First-principles data

According to HSE06, orthorhombic Mg2Cd3O5 (Imm2, #44) has a volume per atom of 14.3 A^3/atom. According to PBEsol, rhombohedral In4GaP3Sb2 (R3m, #160) has a volume per atom of 27.8 A^3/atom. At the MS0 level, orthorhombic Nb8AsP7 (Cmm2, #35) (ε_biax = +1.6% in the (010) plane) shows a volume per atom of 16.3 A^3/atom. According to PBEsol, rhombohedral Lu2AgC (R-3m, #166) has a volume per atom of 18.7 A^3/atom. According to r²SCAN, CaZrP2O8 (C2/m) has a volume per atom of 13.2 A^3/atom. At the r²SCAN level, hexagonal KIBr2 (P6_3/mmc, #194) shows a volume per atom of 48.7 A^3/atom. According to r²SCAN, orthorhombic BaY (Cmmm, #65) has a volume per atom of 43.3 A^3/atom. According to rev-vdW-DF2, trigonal HfSnSSe3 (P3m1, #156) (pressure: 1 GPa) has a volume per atom of 24.1 A^3/atom.